{"formula": "InGaZnO4 (amorphous, low density, 5.24 g/cm³)", "case": "O atom (bonded to 2 Ga and 1 Zn; 3.44 Å from the defect) at an O vacancy holding two H (charge 0; as two H on metals; the missing O was bonded to 1 In, 1 Ga and 1 Zn; nearest metals Ga at 1.7 Å, Zn at 1.8 Å, In at 2.7 Å, Zn at 2.8 Å and In at 3.5 Å)", "xc": "r2SCAN", "remark": "not checked against measurements; a learned potential made the glass; with the core hole its sign may differ", "initial-state O 1s binding-energy shift (relative to its element's mean in the defect-free film) [eV]": -0.04, "initial-state O 1s binding-energy shift (relative to the same atom without the defect) [eV]": 0.01}